Relaxed structures from a DFT study of interstitial H near the interface of SiO2 on the polar faces of 4H-SiC (model 3)

They can include metastable forms and reference structures, such as a clean host or a free molecule. Learned potentials proposed many of the starting structures, and made any amorphous part.

A periodic cell (C91H9O62Si119, charge -1), relaxed in r2SCAN:
281
Lattice="11.0972 0 0 -0.4268 11.089 0 -0.2774 0.1456 26.3739" pbc="T T T"
C 8.048 0.805 0.648
C 4.121 4.502 0.627
C 3.31 7.496 0.568
C 0.052 0.081 0.704
C 5.036 1.539 0.71
C 10.14 3.038 0.723
C 7.125 3.77 0.702
C 1.163 5.239 0.743
C 5.536 9.665 0.677
C 1.979 2.208 0.777
C 9.292 5.995 0.788
C 6.324 6.722 0.783
C 0.348 8.182 0.768
C 2.425 10.427 0.811
C 8.488 8.959 0.902
Si 9.786 1.279 1.245
Si 6.749 2.027 1.309
Si 3.727 2.761 1.26
Si 0.737 3.516 1.337
Si 8.85 4.262 1.309
Si 5.85 4.997 1.317
Si 2.876 5.758 1.259
Si 5.034 7.963 1.296
Si 2.041 8.671 1.334
Si 10.219 9.459 1.329
Si 4.203 10.893 1.266
Si -0.101 6.477 1.35
Si 8.03 7.224 1.388
Si 7.201 10.193 1.367
Si 1.626 0.551 1.593
C 9.738 1.288 3.188
C 6.734 2.027 3.204
C 3.732 2.77 3.183
C 0.752 3.513 3.233
C 8.859 4.248 3.213
C 5.861 4.989 3.209
C 2.891 5.744 3.178
C -0.094 6.471 3.243
C 5.018 7.954 3.2
C 2.048 8.676 3.239
C 10.182 9.437 3.249
C 7.169 10.182 3.249
C 4.175 10.896 3.194
C 8.017 7.207 3.267
C 1.619 0.55 3.394
Si 6.306 0.306 3.848
Si 8.449 2.516 3.827
Si 5.444 3.262 3.824
Si 2.464 4.013 3.826
Si 7.58 5.478 3.849
Si 4.589 6.228 3.831
Si 3.747 9.179 3.85
Si 3.346 1.051 3.877
Si 0.318 1.8 3.892
Si 10.569 4.749 3.854
Si 1.614 6.958 3.857
Si 9.731 7.712 3.868
Si 6.732 8.444 3.85
Si 0.767 9.893 3.918
Si 8.89 10.661 3.856
C 6.303 0.301 5.747
C 8.443 2.517 5.735
C 5.448 3.261 5.727
C 2.467 4.009 5.735
C 7.581 5.476 5.747
C 4.591 6.224 5.733
C 6.725 8.436 5.749
C 3.332 1.05 5.77
C 0.326 1.794 5.78
C 10.575 4.748 5.755
C 1.615 6.959 5.759
C 9.726 7.705 5.768
C 3.743 9.18 5.754
C 0.765 9.907 5.805
C 8.877 10.654 5.76
Si 1.614 0.557 6.396
Si 9.719 1.29 6.378
Si 6.729 2.027 6.35
Si 3.745 2.778 6.366
Si 0.761 3.521 6.381
Si 8.869 4.247 6.359
Si 5.869 4.989 6.353
Si 2.89 5.73 6.372
Si -0.091 6.474 6.384
Si 8.014 7.206 6.365
Si 5.017 7.944 6.37
Si 2.043 8.677 6.402
Si 10.15 9.422 6.405
Si 7.163 10.156 6.367
Si 4.174 10.9 6.381
C 6.725 2.023 8.237
C 8.876 4.251 8.245
C 5.865 4.989 8.242
C 1.607 0.558 8.297
C 9.72 1.284 8.26
C 3.736 2.776 8.254
C 0.764 3.518 8.276
C 2.885 5.729 8.269
C -0.087 6.48 8.281
C 8.018 7.207 8.255
C 5.013 7.938 8.263
C 2.037 8.679 8.298
C 10.149 9.424 8.303
C 7.161 10.145 8.261
C 4.165 10.896 8.267
Si 7.16 3.756 8.84
Si 10.992 0.061 8.931
Si 8.012 0.786 8.865
Si 5.006 1.54 8.873
Si 2.042 2.286 8.919
Si 10.15 3.007 8.879
Si 4.154 4.493 8.889
Si 1.182 5.243 8.914
Si 9.303 5.983 8.884
Si 6.311 6.717 8.87
Si 3.308 7.444 8.923
Si 0.332 8.2 8.947
Si 8.447 8.92 8.92
Si 5.448 9.662 8.885
Si 2.458 10.406 8.917
C 8.004 0.772 10.74
C 7.163 3.756 10.706
C -0.115 0.068 10.847
C 4.994 1.537 10.761
C 2.043 2.292 10.833
C 10.149 2.995 10.761
C 4.145 4.493 10.785
C 1.175 5.245 10.818
C 9.319 5.985 10.773
C 6.318 6.718 10.751
C 3.298 7.437 10.836
C 8.456 8.908 10.838
C 5.443 9.653 10.772
C 2.451 10.409 10.814
C 0.335 8.213 10.874
Si 6.722 2.023 11.29
Si 8.882 4.249 11.32
Si 5.875 4.987 11.31
Si 1.604 0.563 11.446
Si 9.667 1.295 11.433
Si 0.738 3.521 11.421
Si 8.024 7.162 11.44
Si 5.023 7.922 11.394
Si 7.155 10.14 11.39
Si 4.167 10.891 11.393
Si 3.76 2.783 11.471
Si 2.87 5.706 11.478
Si -0.086 6.482 11.474
Si 2.048 8.701 11.5
Si 10.148 9.442 11.524
C 6.714 1.998 13.101
C 8.907 4.26 13.145
C 5.857 4.989 13.126
C 1.603 0.596 13.331
C 0.706 3.527 13.304
C 5.027 7.885 13.268
C 7.138 10.113 13.264
C 4.181 10.882 13.275
C 9.611 1.306 13.361
C 2.863 5.683 13.437
C -0.063 6.494 13.4
C 8.028 7.115 13.368
C 2.078 8.728 13.439
C 3.79 2.788 13.453
C 10.15 9.47 13.494
Si 6.312 0.33 13.767
Si 6.739 8.355 13.847
Si 3.359 1.03 13.922
Si 0.236 1.804 13.854
Si 8.282 2.658 13.869
Si 5.647 3.304 13.897
Si 10.51 4.769 13.912
Si 7.535 5.27 13.89
Si 4.631 6.141 13.861
Si 2.387 3.922 14.049
Si 9.713 7.691 14.028
Si 3.853 9.16 13.976
Si 8.768 10.671 14.013
Si 1.653 7.002 14.051
Si 0.806 10.002 14.082
C 7.162 3.731 15.115
O 6.393 0.521 15.383
O 3.422 0.859 15.544
O 0.084 1.883 15.467
O 10.203 4.846 15.546
O 4.844 5.928 15.468
H 9.694 7.659 15.511
O 6.708 8.245 15.472
O 4.224 9.117 15.611
O 8.426 10.702 15.644
O 2.048 3.649 15.684
O 1.794 7.199 15.687
O 1.018 10.256 15.727
H 7.166 3.717 16.2
Si 1.01 2.663 16.535
Si 5.55 8.714 16.506
Si 7.061 11.102 16.456
Si 2.405 0.184 16.606
Si 10.517 4.903 17.138
Si 4.725 5.996 17.07
Si 1.889 6.762 17.248
O 1.704 1.462 17.344
O 6.286 9.929 17.289
O 7.779 1.239 17.435
O 0.006 3.444 17.532
O 0.606 5.885 17.511
O 3.191 5.857 17.504
O 5.245 7.479 17.506
O 5.515 4.759 17.725
O 2.748 10.565 17.817
O 9.349 5.508 18.087
O 1.863 7.864 18.428
Si 7.564 1.603 18.98
O 7.082 3.157 19.087
Si 5.752 4.08 19.183
O 10.537 7.698 19.411
Si 2.598 10.571 19.435
Si 9.642 6.332 19.492
O 6.423 0.688 19.696
O 8.974 1.3 19.695
O 4.482 3.194 19.654
Si 0.938 8.257 19.724
O 1.168 9.868 19.814
O 3.829 9.633 19.916
O 8.187 6.754 20.025
O 3.094 0.967 20.083
O 5.962 5.309 20.198
O 5.907 7.966 20.444
O 10.426 5.316 20.48
Si 6.744 6.617 20.724
Si 3.856 2.214 20.801
Si 4.792 8.981 21.035
O 1.393 7.673 21.177
Si 6.282 0.643 21.332
Si 9.163 1.466 21.305
O 9.68 2.975 21.442
O 5.043 1.613 21.728
O 2.878 3.074 21.758
Si 10.314 4.38 21.798
O 5.525 10.213 21.793
O 7.645 1.279 21.918
O 10.197 0.494 22
O 3.87 8.098 22.014
O 2.788 5.7 22.087
O 6.95 6.355 22.305
Si 2.51 7.285 22.291
O 0.647 4.23 22.519
Si 2.254 4.274 22.644
O 8.41 9.705 22.67
O 9.277 5.048 22.815
Si 8.079 5.929 23.371
Si 9.531 10.824 23.483
O 8.766 7.251 23.94
O 2.119 7.612 23.865
O 0.393 0.244 23.997
Si 8.303 8.784 23.98
O 2.657 4.21 24.226
O 8.987 0.752 24.36
O 7.428 5.181 24.625
O 4.2 8.995 24.645
O 7.33 2.547 24.662
O 5.182 3.904 24.674
O 6.812 8.79 24.688
O 9.537 9.549 24.707
O 5.911 11.207 24.68
O 4.151 6.33 24.761
Si 3.291 7.698 25.037
Si 7.631 1.036 25.134
Si 3.898 4.761 25.129
Si 6.7 3.889 25.236
Si 5.547 9.702 25.198
Si 0.858 0.463 25.492
O 1.426 2.023 25.735
O 1.772 10.587 25.758
H 4.757 1.672 25.986
H 9.902 3.209 25.998
H 0.834 5.372 26.018
H 0.049 8.339 26.044
H 9.018 6.19 26.069
H 6.109 6.868 26.064
H 8.26 9.136 26.201

A periodic cell (C91H9O62Si119, charge -1), relaxed in r2SCAN:
281
Lattice="11.0972 0 0 -0.4268 11.089 0 -0.2774 0.1456 26.3739" pbc="T T T"
C 4.125 4.495 0.605
C 3.274 7.48 0.59
C 0.035 0.051 0.741
C 8.027 0.784 0.677
C 5.026 1.522 0.702
C 10.127 3.01 0.733
C 7.138 3.765 0.677
C 1.152 5.221 0.744
C 5.505 9.642 0.678
C 1.952 2.189 0.753
C 9.3 5.968 0.791
C 6.312 6.711 0.76
C 0.333 8.17 0.778
C 8.506 8.987 0.818
C 2.412 10.41 0.831
Si 3.71 2.751 1.229
Si 9.776 1.255 1.27
Si 6.736 2.026 1.307
Si 0.723 3.507 1.335
Si 8.856 4.251 1.319
Si 5.851 4.984 1.3
Si 2.857 5.744 1.258
Si -0.089 6.519 1.324
Si 8.036 7.206 1.332
Si 5.002 7.937 1.298
Si 1.962 8.642 1.324
Si 4.178 10.878 1.282
Si 10.272 9.396 1.361
Si 7.174 10.177 1.374
Si 1.62 0.537 1.61
C 9.726 1.276 3.201
C 6.725 2.023 3.2
C 3.72 2.761 3.164
C 0.743 3.498 3.233
C 8.853 4.237 3.217
C 5.858 4.981 3.194
C 2.882 5.731 3.176
C 8.016 7.218 3.226
C 5.009 7.941 3.2
C 7.159 10.165 3.247
C 4.168 10.889 3.201
C -0.102 6.449 3.252
C 2.049 8.674 3.256
C 10.164 9.433 3.279
C 1.61 0.543 3.406
Si 6.297 0.298 3.845
Si 8.439 2.51 3.83
Si 5.434 3.257 3.813
Si 2.454 4.004 3.82
Si 7.578 5.479 3.829
Si 4.579 6.217 3.824
Si 6.723 8.431 3.842
Si 3.339 1.046 3.877
Si 0.309 1.792 3.898
Si 10.565 4.744 3.854
Si 1.601 6.954 3.852
Si 9.734 7.698 3.862
Si 3.735 9.167 3.853
Si 0.762 9.877 3.927
Si 8.882 10.648 3.865
C 6.299 0.296 5.744
C 8.435 2.512 5.737
C 5.441 3.256 5.72
C 2.461 4 5.733
C 7.577 5.476 5.734
C 4.586 6.216 5.729
C 6.722 8.427 5.744
C 3.328 1.045 5.771
C 0.319 1.786 5.786
C 10.57 4.736 5.759
C 1.611 6.951 5.761
C 9.719 7.695 5.768
C 3.743 9.174 5.76
C 0.76 9.901 5.814
C 8.865 10.649 5.768
Si 6.723 2.022 6.347
Si 5.866 4.985 6.344
Si 1.609 0.55 6.397
Si 9.711 1.284 6.38
Si 3.74 2.773 6.364
Si 0.755 3.513 6.38
Si 8.864 4.243 6.354
Si 2.885 5.723 6.368
Si -0.096 6.465 6.379
Si 8.01 7.201 6.362
Si 5.014 7.937 6.367
Si 2.04 8.669 6.4
Si 10.143 9.415 6.403
Si 7.156 10.149 6.367
Si 4.171 10.893 6.38
C 6.721 2.019 8.236
C 8.87 4.247 8.243
C 5.863 4.985 8.238
C 1.605 0.553 8.3
C 9.716 1.28 8.263
C 3.734 2.772 8.253
C 0.762 3.512 8.277
C 2.883 5.723 8.268
C -0.09 6.474 8.281
C 8.014 7.202 8.255
C 5.011 7.932 8.264
C 2.035 8.674 8.3
C 10.145 9.419 8.304
C 7.156 10.14 8.262
C 4.162 10.892 8.269
Si 7.156 3.753 8.836
Si 10.989 0.057 8.929
Si 8.008 0.781 8.863
Si 5.003 1.536 8.872
Si 2.04 2.282 8.917
Si 10.146 3.003 8.875
Si 4.152 4.489 8.886
Si 1.18 5.239 8.91
Si 9.3 5.979 8.88
Si 6.308 6.712 8.868
Si 3.306 7.438 8.92
Si 0.329 8.195 8.942
Si 8.443 8.915 8.919
Si 5.444 9.657 8.885
Si 2.457 10.401 8.916
C 8.001 0.77 10.741
C 7.16 3.754 10.705
C -0.115 0.065 10.847
C 4.993 1.535 10.761
C 2.043 2.288 10.832
C 10.147 2.993 10.76
C 4.145 4.49 10.785
C 1.174 5.242 10.817
C 9.316 5.983 10.772
C 6.316 6.715 10.752
C 3.298 7.434 10.836
C 8.454 8.906 10.84
C 5.441 9.651 10.775
C 2.454 10.407 10.816
C 0.335 8.21 10.871
Si 6.721 2.022 11.288
Si 8.878 4.247 11.314
Si 5.873 4.985 11.31
Si 1.605 0.56 11.443
Si 9.666 1.293 11.43
Si 0.738 3.516 11.415
Si 8.022 7.16 11.439
Si 5.022 7.92 11.393
Si 7.153 10.139 11.392
Si 4.17 10.892 11.395
Si 3.759 2.78 11.469
Si 2.87 5.703 11.475
Si -0.088 6.479 11.466
Si 2.048 8.698 11.494
Si 10.148 9.438 11.518
C 6.715 2.002 13.102
C 8.904 4.259 13.139
C 5.856 4.991 13.129
C 1.606 0.593 13.33
C 0.708 3.522 13.3
C 5.028 7.887 13.27
C 7.139 10.115 13.271
C 4.19 10.888 13.283
C 9.612 1.303 13.36
C 2.864 5.681 13.44
C -0.064 6.491 13.391
C 8.027 7.115 13.371
C 2.08 8.727 13.434
C 3.791 2.786 13.455
C 10.154 9.464 13.488
Si 6.322 0.338 13.781
Si 0.239 1.799 13.849
Si 3.36 1.029 13.924
Si 8.283 2.659 13.867
Si 5.647 3.305 13.897
Si 10.512 4.763 13.893
Si 7.535 5.27 13.888
Si 4.631 6.145 13.864
Si 6.739 8.357 13.852
Si 2.388 3.919 14.047
Si 1.65 7 14.037
Si 9.715 7.687 14.023
Si 3.854 9.166 13.969
Si 8.777 10.665 14.007
Si 0.806 9.997 14.074
C 7.163 3.734 15.117
O 6.444 0.56 15.4
O 3.423 0.85 15.549
O 0.092 1.868 15.464
O 10.209 4.827 15.526
O 4.851 5.95 15.476
H 9.701 7.653 15.507
O 6.702 8.257 15.48
O 4.223 9.147 15.606
O 8.455 10.682 15.644
O 2.05 3.641 15.685
O 1.774 7.2 15.676
O 1.014 10.246 15.723
H 7.168 3.728 16.203
Si 1.015 2.649 16.529
Si 5.545 8.747 16.503
Si 7.107 11.107 16.465
Si 2.401 0.169 16.602
Si 10.513 4.883 17.111
Si 4.707 6.045 17.072
Si 1.866 6.756 17.229
O 1.706 1.448 17.347
O 6.295 9.953 17.29
O 7.914 1.202 17.478
O 0.005 3.43 17.523
O 0.59 5.874 17.505
O 3.174 5.864 17.491
O 5.206 7.531 17.515
O 5.504 4.847 17.78
O 2.731 10.528 17.814
O 9.326 5.493 18.034
O 1.84 7.858 18.41
Si 7.609 1.678 18.972
O 7.036 3.188 19.006
Si 5.718 4.104 19.199
O 10.53 7.639 19.438
Si 2.601 10.525 19.43
Si 9.643 6.262 19.459
O 4.463 3.175 19.63
O 6.536 0.692 19.696
Si 0.937 8.206 19.726
O 9.002 1.639 19.795
O 1.181 9.818 19.847
O 3.864 9.622 19.913
O 8.195 6.668 20.026
O 3.073 0.935 20.055
O 5.968 5.24 20.314
O 10.439 5.159 20.355
O 5.926 7.895 20.494
Si 3.841 2.18 20.764
Si 6.779 6.554 20.788
Si 4.814 8.943 21.036
O 1.409 7.593 21.155
Si 6.285 0.619 21.312
Si 9.059 1.706 21.407
O 5.021 1.549 21.677
O 2.897 3.032 21.75
Si 10.369 4.517 21.84
O 5.602 10.174 21.755
O 9.448 3.194 21.86
O 10.103 0.638 21.998
O 7.595 1.283 21.985
O 3.861 8.115 22.027
O 2.859 5.672 22.055
Si 2.527 7.246 22.286
O 7.081 6.35 22.364
O 0.71 4.193 22.467
Si 2.318 4.257 22.629
O 9.633 5.611 22.751
O 8.705 9.641 23.256
Si 8.234 5.985 23.433
Si 9.487 11.052 23.455
O 2.073 7.544 23.829
H -0.244 8.37 23.91
O -0.133 11.083 24.101
O 2.733 4.195 24.203
O 8.564 7.261 24.332
Si 8.014 8.746 24.423
O 9.005 0.838 24.453
O 7.807 4.846 24.462
O 6.403 8.626 24.482
O 5.297 4.149 24.603
O 7.107 2.407 24.676
H -0.182 8.38 24.651
O 3.929 9.12 24.693
O 5.935 11.105 24.669
O 4.107 6.412 24.77
Si 3.936 4.832 25.118
Si 3.166 7.723 25.065
Si 7.578 0.976 25.203
Si 6.767 3.866 25.201
Si 5.359 9.675 25.195
Si 0.819 0.408 25.564
O 1.338 1.997 25.704
O 8.457 9.473 25.784
O 1.773 10.613 25.772
H 4.755 1.648 25.977
H 9.888 3.182 26.008
H 0.824 5.363 26.019
H 6.05 6.857 26.039
H 9.057 6.134 26.076

A periodic cell (C91H9O62Si119, charge -1), relaxed in r2SCAN:
281
Lattice="11.0972 0 0 -0.4268 11.089 0 -0.2774 0.1456 26.3739" pbc="T T T"
C 8.04 0.784 0.649
C 4.131 4.504 0.61
C 3.272 7.482 0.583
C 0.045 0.105 0.701
C 5.028 1.539 0.707
C 10.141 3.031 0.733
C 7.141 3.757 0.676
C 1.155 5.234 0.747
C 5.485 9.657 0.687
C 1.986 2.236 0.827
C 9.293 5.979 0.778
C 6.311 6.711 0.769
C 0.326 8.191 0.752
C 8.497 8.982 0.779
C 2.397 10.444 0.796
Si 9.771 1.276 1.249
Si 6.75 2.018 1.29
Si 3.733 2.773 1.27
Si 8.851 4.253 1.307
Si 5.858 4.982 1.298
Si 2.869 5.746 1.259
Si -0.109 6.477 1.342
Si 8.027 7.217 1.331
Si 5.008 7.947 1.295
Si 2.022 8.681 1.325
Si 10.224 9.482 1.337
Si 7.17 10.19 1.344
Si 4.173 10.899 1.271
Si 0.729 3.521 1.366
Si 1.616 0.56 1.601
C 9.729 1.291 3.192
C 6.73 2.027 3.193
C 3.733 2.777 3.19
C 8.855 4.25 3.211
C 5.862 4.986 3.195
C 2.885 5.74 3.177
C -0.099 6.477 3.236
C 8.015 7.227 3.224
C 5.006 7.949 3.197
C 2.036 8.684 3.231
C 10.172 9.444 3.244
C 7.163 10.171 3.229
C 4.162 10.901 3.195
C 0.742 3.52 3.253
C 1.611 0.557 3.401
Si 6.3 0.306 3.834
Si 8.44 2.519 3.825
Si 5.446 3.263 3.821
Si 2.46 4.015 3.833
Si 7.577 5.487 3.828
Si 4.585 6.223 3.824
Si 1.609 6.961 3.85
Si 6.722 8.443 3.835
Si 3.737 9.18 3.845
Si 8.878 10.665 3.85
Si 3.34 1.058 3.88
Si 0.308 1.804 3.898
Si 10.561 4.756 3.857
Si 9.725 7.717 3.854
Si 0.761 9.9 3.918
C 6.3 0.302 5.737
C 8.437 2.522 5.732
C 5.447 3.264 5.725
C 2.462 4.011 5.739
C 7.578 5.485 5.731
C 4.587 6.224 5.728
C 6.72 8.436 5.737
C 3.736 9.181 5.749
C 3.327 1.054 5.772
C 0.319 1.797 5.785
C 10.569 4.754 5.756
C 1.611 6.962 5.753
C 9.719 7.708 5.757
C 0.758 9.909 5.804
C 8.868 10.656 5.754
Si 6.725 2.029 6.346
Si 5.867 4.992 6.346
Si 1.608 0.56 6.396
Si 9.712 1.292 6.376
Si 3.742 2.782 6.366
Si 0.755 3.524 6.38
Si 8.862 4.253 6.353
Si 2.886 5.732 6.37
Si -0.097 6.479 6.379
Si 8.008 7.211 6.358
Si 5.013 7.945 6.363
Si 2.038 8.679 6.399
Si 10.142 9.425 6.4
Si 7.156 10.157 6.361
Si 4.17 10.902 6.376
C 6.721 2.024 8.234
C 8.87 4.255 8.239
C 5.862 4.992 8.237
C 8.014 7.21 8.249
C 1.604 0.56 8.296
C 9.715 1.286 8.258
C 3.733 2.779 8.253
C 0.76 3.521 8.274
C 2.881 5.732 8.266
C -0.091 6.484 8.276
C 5.009 7.94 8.258
C 2.033 8.682 8.295
C 10.144 9.427 8.299
C 7.156 10.147 8.255
C 4.162 10.898 8.264
Si 7.154 3.759 8.836
Si 10.988 0.064 8.928
Si 8.007 0.787 8.862
Si 5.003 1.542 8.872
Si 2.039 2.289 8.917
Si 10.145 3.009 8.874
Si 4.151 4.496 8.887
Si 1.178 5.247 8.911
Si 9.298 5.986 8.879
Si 6.307 6.719 8.866
Si 3.305 7.446 8.92
Si 0.328 8.204 8.943
Si 8.442 8.923 8.917
Si 5.444 9.664 8.883
Si 2.457 10.409 8.915
C 8 0.774 10.738
C 7.158 3.759 10.701
C 6.315 6.72 10.748
C 10.98 0.07 10.843
C 4.992 1.539 10.759
C 2.041 2.294 10.829
C 10.145 2.998 10.756
C 4.142 4.495 10.784
C 1.172 5.248 10.814
C 9.315 5.989 10.768
C 3.296 7.439 10.833
C 8.452 8.911 10.835
C 5.44 9.655 10.771
C 2.453 10.412 10.813
C 0.333 8.216 10.868
Si 6.719 2.026 11.288
Si 8.876 4.252 11.312
Si 5.872 4.99 11.31
Si 1.604 0.565 11.442
Si 9.664 1.297 11.43
Si 0.736 3.521 11.415
Si 8.021 7.165 11.438
Si 5.02 7.925 11.393
Si 7.151 10.143 11.393
Si 4.169 10.896 11.396
Si 3.757 2.784 11.471
Si 2.868 5.708 11.477
Si -0.09 6.484 11.467
Si 2.047 8.703 11.495
Si 10.145 9.444 11.519
C 6.713 2.004 13.1
C 8.901 4.262 13.135
C 5.854 4.994 13.127
C 1.604 0.596 13.326
C 0.705 3.526 13.297
C 5.025 7.889 13.268
C 7.136 10.118 13.27
C 4.188 10.89 13.282
C 9.61 1.307 13.357
C 2.861 5.684 13.438
C -0.066 6.494 13.39
C 8.025 7.118 13.367
C 2.078 8.73 13.433
C 3.789 2.788 13.455
C 10.15 9.469 13.485
Si 6.32 0.341 13.784
Si 0.237 1.802 13.847
Si 3.357 1.03 13.927
Si 8.28 2.662 13.866
Si 5.645 3.308 13.897
Si 10.507 4.765 13.894
Si 7.533 5.273 13.887
Si 4.629 6.146 13.867
Si 6.737 8.359 13.851
Si 2.384 3.922 14.048
Si 1.648 7.004 14.043
Si 9.712 7.691 14.023
Si 3.852 9.167 13.972
Si 8.772 10.67 14.011
Si 0.803 10.001 14.074
C 7.162 3.737 15.115
O 6.442 0.564 15.4
O 3.418 0.841 15.549
O 0.091 1.866 15.459
O 10.193 4.823 15.522
O 4.847 5.942 15.476
H 9.696 7.657 15.506
O 6.701 8.251 15.476
O 4.223 9.142 15.604
O 8.448 10.69 15.644
O 2.045 3.64 15.681
O 1.774 7.204 15.678
O 1.005 10.249 15.719
H 7.167 3.729 16.2
Si 1.01 2.648 16.53
Si 5.546 8.739 16.505
Si 7.1 11.114 16.475
Si 2.394 0.166 16.608
Si 10.497 4.875 17.112
Si 4.707 6.03 17.076
Si 1.857 6.75 17.234
O 1.705 1.45 17.345
O 6.291 9.948 17.286
O 7.897 1.203 17.491
O -0.009 3.421 17.517
O 0.584 5.859 17.484
O 3.171 5.864 17.489
O 5.212 7.518 17.51
O 5.5 4.825 17.774
O 2.708 10.518 17.821
O 9.312 5.478 18.034
O 1.813 7.84 18.421
Si 7.613 1.656 19.005
O 7.042 3.173 19.026
Si 5.714 4.078 19.198
Si 2.575 10.504 19.441
Si 9.608 6.219 19.482
O 10.513 7.585 19.458
O 4.457 3.143 19.61
O 6.522 0.675 19.709
Si 0.906 8.186 19.74
O 9.005 1.578 19.809
O 1.151 9.798 19.847
O 3.824 9.577 19.907
O 8.156 6.648 20.023
O 3.072 0.91 20.073
O 5.932 5.226 20.307
O 10.366 5.085 20.369
O 5.874 7.874 20.51
Si 3.845 2.163 20.767
Si 6.741 6.54 20.789
Si 4.774 8.935 21.052
O 1.382 7.575 21.169
Si 6.289 0.606 21.333
Si 9.115 1.534 21.434
O 5.031 1.56 21.687
O 2.904 3.039 21.737
Si 10.351 4.41 21.848
O 5.537 10.172 21.766
O 10.085 0.373 21.914
O 9.573 3.012 21.892
O 7.603 1.254 21.997
O 2.871 5.68 22.075
O 3.818 8.131 22.067
Si 2.494 7.243 22.301
O 7.039 6.327 22.363
O 0.721 4.228 22.467
Si 2.321 4.255 22.622
O 9.561 5.463 22.765
O 8.242 9.712 23.151
Si 8.207 5.987 23.422
Si 9.639 10.767 23.422
H 10.459 9.522 23.59
O 2.03 7.528 23.863
O 0.353 0.568 24.001
O 2.736 4.192 24.2
O 8.612 7.304 24.233
O 9.085 0.649 24.443
Si 7.904 8.742 24.351
O 7.721 4.941 24.529
O 5.282 4.044 24.631
O 6.317 8.518 24.617
O 7.259 2.406 24.662
O 3.884 9.139 24.711
O 5.941 11.092 24.68
O 4.119 6.391 24.77
Si 3.18 7.707 25.047
Si 7.674 0.919 25.13
Si 3.945 4.802 25.11
Si 6.782 3.827 25.194
Si 5.331 9.68 25.204
Si 0.844 0.609 25.487
O 8.464 9.39 25.743
O 1.426 2.142 25.782
O 1.73 10.69 25.751
H 4.744 1.676 25.981
H 9.915 3.204 26.009
H 0.827 5.346 26.022
H 6.053 6.86 26.049
H 0.041 8.345 26.027
H 9.039 6.153 26.061
